- rutile tin dioxide (P42/mnm), Sn monovacancy, charge -2, spin 1, about Ci symmetry, nucleus: Sn with 6 O at 2.02 to 2.08 Å, 2.07 Å from the atom with the most spin, mean of 2 alike: r²SCAN on HSE06 geometries (remark: this charge is never the stable one; the isotropic part lacks core polarization) isotropic component of the tin-119 hyperfine tensor 125 MHz, ¹¹⁹Sn dipolar hyperfine coupling T (A∥ = a_iso + 2T) 2.82 MHz
- polar orthorhombic (Pca21) Hf0.5Zr0.5O2 with Te on 6.25% of the cation sites, stress-free, single Hf15Zr15Te2O64 special quasirandom structure, collective polarization reversal through the Pbcm intermediate with oxygen crossing the cation planes: GGA-PBEsol (remark: the same calculation in r2SCAN+rVV10 missed its lab check; real films switch at far lower fields) intrinsic coercive field from the maximum slope of the switching path, forward 17.0 MV/cm, ideal coercive field from the steepest point of the switching energy profile, backward 17.1 MV/cm